A surface O atom (bonded to H and Si, and to Al of the adsorbate; level with the adsorbate-free surface's top heavy atom) beside the adsorbed product of the step O-AlMe(OiPr)* + H2O → O-Al(OH)(OiPr)* + CH4 (earlier: AlMe2(OiPr) monomer binds at O-H and loses Me as CH4) on α-cristobalite SiO2(101) surface with 4.9 single silanol groups per nm² (adsorption density 0.61 nm⁻²) was studied in r2SCAN on r2SCAN+rVV10 geometries (remark: the product may have lower forms), where its ground-state q_Bader(O) equals -1.51 e and its Bader charge of O with the core hole (hole charge included) equals -1.05 e.
Within r2SCAN on r2SCAN+rVV10 geometries, an O atom (in C9H24HfN3O3; bonded to 2 O, and to Hf of the surface) of the adsorbed product of the step O-Hf(NEtMe)3* + O3 → O-Hf(NEtMe)2(NMeCHMe-OOOH)* (earlier: Hf(NEtMe)4 binds at O-H and loses NEtMe as HNEtMe) on hydroxylated (-111) face of monoclinic-phase HfO2 bearing 2.3 terminal and 2.3 bridging OH groups per square nanometer (adsorption density 0.76 nm⁻²) (remark: the product may have lower forms; less sure, as electrons probably drifted into a level that the hole pulls down) is found to have a Bader charge of O with the core hole (hole charge included) of -0.08 e and a screening electrons gained by the adsorbate with the core hole (Bader count, which overstates charge transfer) of 0.26.
A surface O atom (bonded to Ga and In, and to Cl of the adsorbate; 0.1 Å above the adsorbate-free surface's top heavy atom) beside reacted ClF3 (split into ClF2 (on In and O) and F (on Zn)) on bare, unpassivated amorphous InGaZnO4 (adsorption density 0.86 nm⁻²) was studied in r2SCAN on r2SCAN+rVV10 geometries (remark: one small patch, and a learned potential made the glass; other products may be lower), where its ground-state q_Bader(O) equals -0.87 e.
A carbon dopant on an aluminum site in sapphire (alumina) (charge +1, atom: O with 3 Al at 1.76 to 1.87 Å, 2.8 Å from the defect) was studied in r²SCAN, where its O Bader charge q (ground state) equals -1.64 e and its Bader charge difference Δq of O (defective minus pristine crystal) equals 0.03 e.
Within r2SCAN on r2SCAN+rVV10 geometries, a surface O atom (bonded to H and 2 Zn; accepting an H bond from O, donating an H bond to O; 0.2 Å above the adsorbate-free surface's top heavy atom; one of 2 alike) beside intact adsorbed EtOH on hydroxyl-covered wurtzite-type ZnO(0001) bearing 5.6 bridge-bonded OH groups per square nanometer (adsorption density 0.92 nm⁻²) (remark: the slab has an unscreened polarization field; at best metastable, as a reacted form is lower; a bond of the surface opens) is found to have a ground-state q_Bader(O) of -1.33 e, a Bader charge of O with the core hole (hole charge included) of -0.83 e and a spread of the O 1s initial-state shifts across like atoms (highest minus lowest) of 0.06 eV.
A defect pair of a fluorine dopant on an oxygen site and a germanium dopant on a zirconium site in monoclinic zirconia [No. 14] (defect charge +1, O site with CN = 3, host d(O–Zr) = 2.05–2.16 Å) was studied in r²SCAN, where its Bader effective charge of an individual O atom at a distance of 4.3 Å from the defect center equals -1.36 e.